We ran HSEsol on the (10-10) surface of Cd5ZnTe6 in P31m (13.6 Å film) and found that its computed E_g (direct) is 2.095 eV.